First-principles data

Within r²SCAN molecular dynamics, the O primary knock-on atom (PKA) in InGaZnO₄ (layered Ga/Zn-ordered structure (b < a < c), PKA bonded to 1 Ga and 3 In, 182-atom supercell at 0 K, recoil along [-0.93 1 -0.13], 51° from aiming at a bonded neighbour, passing 0.7 Å from the O atom 3.3 Å ahead) is found to have a peak kinetic energy of any non-PKA atom (11.9 eV recoil) of 0.7 eV, a peak kinetic energy of any non-PKA atom (14.3 eV recoil) of 0.8 eV, a peak kinetic energy of any non-PKA atom (17.2 eV recoil) of 2.6 eV and a peak kinetic energy of any non-PKA atom (18.8 eV recoil) of 2.7 eV.
The Al primary knock-on atom (PKA) in AlAs in F4̄3m (struck atom bonded to 4 As, 144 atoms per cell, 0 K, momentum transfer along [-1 0.15 0.55], 46° off the direction to a bonded atom, As lying 4.6 Å downrange at a lateral offset of 1.1 Å) was studied in r²SCAN molecular dynamics, where its peak kinetic energy of any non-PKA atom (6.91 eV recoil) equals 1.5 eV, its peak kinetic energy of any non-PKA atom (8.29 eV recoil) equals 1.3 eV, its peak kinetic energy of any non-PKA atom (9.95 eV recoil) equals 1.1 eV, its peak kinetic energy of any non-PKA atom (11.9 eV recoil) equals 1.0 eV, its peak kinetic energy of any non-PKA atom (14.3 eV recoil) equals 1.5 eV and its peak kinetic energy of any non-PKA atom (17.2 eV recoil) equals 2.8 eV.